When [Mg(C<sub>5</sub>H<sub>7</sub>O<sub>2</sub>)(OH)(H<sub>2</sub>O)<sub>3</sub>] in water (octahedral, singlet, ligand bound by 2 carbonyl O; ligand, in any protonation state: acetylacetonate) is calculated with B3LYP-D4/C-PCM with no outer waters, the bond length from Mg to the ligand's carbonyl O is 2.049 Å, the Mg–O<sub>OH</sub> distance is 1.972 Å, the shortest Mg–OH2 bond length is 2.152 Å and the greatest magnesium–oxygen bond length to an aqua ligand is 2.171 Å.